HfSiC2 (space group P63mc), +0.5% biaxial strain in the (10-10) plane by SevenNet-0 (machine-learned potential) → volume 13 Å³ per atom
YCu2Ge2 (space group I4/mmm) by DFT (PBEsol) → volume 16 Å³ per atom
Cr4NiMgO8 (space group F-43m) by DFT (PBEsol) (remark: doubtful) → volume 10 Å³ per atom
Au2MnBa (space group P4/mmm), -0.5% isotropic strain within the (110) plane by DFT (PBEsol) → volume 22 Å³ per atom
Ta5As6 (space group P63/mcm) by DFT (PBE) → volume 19 Å³ per atom
CdPbSSe (space group R3m), at 1 gigapascals by PET-OMat-S (machine-learned potential) → volume 25 Å³ per atom
Pb2SbVO6 (space group Amm2) by DFT (PBEsol) (remark: doubtful: the run may have ended in a false, metastable or unconverged electronic or spin state) → volume 13 Å³ per atom
Hf5ZrN6 (space group P2/m) by DFT (r2SCAN) → volume 12 Å³ per atom